Computed values

Q: What does PBEsol on r²SCAN geometries give for Re migration by the interstitial mechanism in HfB2 (P6/mmm) (remark: not checked against measurements; may not be converged with the cell's size)?
A: The solution energy at the highest saddle (against bulk Re) is 14.98 eV.